electron-impact ion-pair formation from gas-phase GaBrI giving GaBr⁺ and I⁻
functional: CCSD(T)//ωB97X-D3(BJ)
remark: not checked against measurements
0 K thermochemical threshold energy: 7.54 eV

the gas-phase dissociative electron attachment e⁻ + BFI → BI + F⁻
functional: ωB97M-V//ωB97X-D3(BJ)
remark: not checked against measurements
0 K thermochemical threshold energy: 2.28 eV

gas-phase dissociative ionization e⁻ + SnCl2(PMe3) → SnCl2⁺ + PMe3 + 2 e⁻
functional: r2SCAN-D4//ωB97X-D3(BJ)
remark: not checked against measurements
0 K thermochemical threshold energy: 10.99 eV

gas-phase dissociative electron attachment e⁻ + Cu(acac)2 → Cu(acac) + acac⁻, acac: acetylacetonato
functional: PBE0-D3(BJ)//ωB97X-D3(BJ)
remark: not checked against measurements
0 K thermochemical threshold energy: 0.48 eV

gas-phase dissociative ionization e⁻ + GeCp(OH) → Ge(OH) + Cp⁺ + 2 e⁻
functional: B2GP-PLYP-D3(BJ)//ωB97X-D3(BJ)
remark: not checked against measurements
0 K thermochemical threshold energy: 11.11 eV

gas-phase dissociative electron attachment e⁻ + MoCl4(OtBu) → MoCl4⁻ + OtBu
functional: ωB97M-V//ωB97X-D3(BJ)
remark: not checked against measurements
0 K thermochemical threshold energy: -0.51 eV

electron-impact ion-pair formation from gas-phase Ni(OH)2 yielding Ni(OH)⁺ and OH⁻
functional: CCSD(T)//ωB97X-D3(BJ)
remark: not checked against measurements
0 K thermochemical threshold energy: 10.79 eV

gas-phase dissociative ionization e⁻ + GeCl3(SMe) → GeCl3 + SMe⁺ + 2 e⁻
functional: ωB97M-V//ωB97X-D3(BJ)
remark: not checked against measurements
0 K thermochemical threshold energy: 12.22 eV

gas-phase dissociative electron attachment e⁻ + GaMe(OAc) → Ga(OAc)⁻ + CH3
functional: B2GP-PLYP-D3(BJ)//ωB97X-D3(BJ)
remark: not checked against measurements
0 K thermochemical threshold energy: 1.05 eV

F⁻/ZrF4(py) DEA channel (gas phase, ZrF3(py) as the neutral fragment), py: pyridine
functional: PBE0-D3(BJ)//ωB97X-D3(BJ)
remark: not checked against measurements
0 K thermochemical threshold energy: 3.04 eV

the gas-phase ion-pair formation e⁻ + FSO3H → HOSFO⁺ + O⁻ + e⁻, parent molecule: fluorosulfonic acid
functional: CCSD(T)//ωB97X-D3(BJ)
remark: not checked against measurements
0 K thermochemical threshold energy: 14.20 eV

the gas-phase dissociative ionization e⁻ + GaCl2(StBu) → GaCl(StBu) + Cl⁺ + 2 e⁻
functional: B2GP-PLYP-D3(BJ)//ωB97X-D3(BJ)
remark: not checked against measurements
0 K thermochemical threshold energy: 17.07 eV

dissociative electron capture by gaseous Ti(O)H2 to give Ti(O)H⁻ and atomic hydrogen
functional: B2GP-PLYP-D3(BJ)//ωB97X-D3(BJ)
remark: not checked against measurements
0 K thermochemical threshold energy: 1.63 eV

dissociative electron capture by gaseous TeO2Cl to give TeOCl + O⁻
functional: r2SCAN-D4//ωB97X-D3(BJ)
remark: not checked against measurements
0 K thermochemical threshold energy: 1.05 eV

gas-phase dissociative ionization e⁻ + V(O)Me3 → VMe3 + O⁺ + 2 e⁻
functional: PBE0-D3(BJ)//ωB97X-D3(BJ)
remark: not checked against measurements
0 K thermochemical threshold energy: 20.15 eV

fragmentation of an isolated Mo(CF3)F5 molecule into MoF5⁻ and CF3 upon electron attachment
functional: PBE0-D3(BJ)//ωB97X-D3(BJ)
remark: not checked against measurements
0 K thermochemical threshold energy: -2.37 eV